Calculated properties

Zn2Hg2Se3S (space group Pm) was studied in LDA, where its volume equals 23.5 Å³ per atom.
Within vdW-DF2, CaCoNiSiGe (space group P4mm) is found to have a density of states within about 0.4 eV of the Fermi level of 0.666 states/eV per atom.
Within r²SCAN, VSn3S4Te4 (space group C2) is found to have a net magnetic moment of 0.10 μB per atom.
Within PET-OMat-S (machine-learned potential), AlCr$_2$ZrC$_2$ (space group P6$_3$/mmc) (with the lattice vectors of TiCr$_2$AlC$_2$) is found to have an elastic constant C44 of 175.2 GPa, a Poisson's ratio (Hill average) of 0.251, a longitudinal speed of sound in a polycrystal of 8.153 km/s, a transverse speed of sound in a polycrystal of 4.700 km/s and an elastic Debye temperature of 699.3 K.